Computed values

Crystal & Symmetry & Functional & Calculated min. direct gap [eV] \\
\hline
CrCaLiF6 & P312 & HSE06 hybrid DFT & 6.00 \\